Calculated properties

[Boltzmann equation in the hybrid HSE06] Zn₄OTe₃ (space group P4̄3m, cubic): ratio of the best direction's lattice thermal conductivity to the worst's at 300 K by the Boltzmann equation in HSE06 = 1.00, lattice thermal conductivity in its worst direction at 300 K by the Boltzmann equation in HSE06 = 3.06 W/(m K), mean width of the phonons, as a share of their frequency, in HSE06 at 300 K = 2.7 %, mean lattice thermal conductivity at 300 K by the Boltzmann equation in HSE06 = 3.06 W/(m K)
[DFT-r2SCAN] Cr₄Zr₂Si₅ (space group Ibam, orthorhombic): largest atomic moment = 1.86 μB, magnetisation = 0.00 T, size of the spin polarisation at Fermi level = 0.00 %, lead of parallel spins over the best other order = -63 meV per magnetic atom
[r2SCAN with spin-orbit coupling] Sn₂MgY₂ (space group P4/mbm, tetragonal): inversion energy by r2SCAN (negative if inverted) = -0.72 eV
[Boltzmann equation in r2SCAN+rVV10, with Se's mass set to 32.1] Ga₂Ca₂SeS₄ (space group P3̄m1, trigonal), temperature: 300, mass of: Se, mass: 32.1: mean lattice thermal conductivity at 300 K by the Boltzmann equation in r2SCAN, with one element's mass changed = 8.01 W/(m K), lattice thermal conductivity in its best direction at 300 K by the Boltzmann equation in r2SCAN, with one element's mass changed = 11.13 W/(m K), lattice thermal conductivity in its worst direction at 300 K by the Boltzmann equation in r2SCAN, with one element's mass changed = 1.76 W/(m K), ratio of the best direction's lattice thermal conductivity to the worst's at 300 K by the Boltzmann equation in r2SCAN, with one element's mass changed = 6.32, mean lattice thermal conductivity with one isotope of each element at 300 K by the Boltzmann equation in r2SCAN, with one element's mass changed = 8.15 W/(m K), mean width of the phonons, as a share of their frequency, at 300 K by the Boltzmann equation in r2SCAN, with one element's mass changed = 1.18 %
[DFT-r2SCAN] orthorhombic LuLaO₃: lattice thermal conductivity along a at 300 K by the Boltzmann equation in r2SCAN = 2.93 W/(m K), lattice thermal conductivity along b at 300 K by the Boltzmann equation in r2SCAN = 2.86 W/(m K), lattice thermal conductivity along c at 300 K by the Boltzmann equation in r2SCAN = 2.79 W/(m K), free path beyond which half of the heat is carried at 300 K by the Boltzmann equation in r2SCAN = 43.1 nm, mean lattice thermal conductivity with one isotope of each element at 300 K by the Boltzmann equation in r2SCAN = 2.86 W/(m K), share of the heat-carrying phonons' scattering that is by four-phonon collisions at 300 K by the Boltzmann equation in r2SCAN = 17.4 %
[DFT-HSE06] Tl2CS3 (space group C2/c): volume = 30.4 Å³ per atom
[DFT-r2SCAN] InRhCa₄ (space group C2/c, monoclinic): volume = 29.7 Å³ per atom
[DFT-HSE06] rhombohedral Sn₂K₂O₃: computed least direct gap = 1.64 eV